First-principles data

r²SCAN+rVV10 gives the reaction O-H* + TaCl5 → O-TaCl4* + HCl on methylated amorphous SiO2 (a model of SiOCH), with 2.8 Si-CH3 and 1.4 OH per nm² (1.45 nm² cell) (remark: one patch of a glass that a learned potential made; the slab may have a lower form) a length of the new Ta-O bond in the product of 1.84 Å.
r²SCAN+rVV10 predicts that the reaction O-H* + Ta(NtBu)(NEt2)3 → O-Ta(NtBu)(NEt2)2* + HNEt2 (first ligand exchange) on hydroxylated hexagonal La$_2$O$_3$(0001) surface with 10.0 OH/nm² (surface cell area 1.20 nm²) has a length of the new Ta-O bond in the product of 1.86 Å.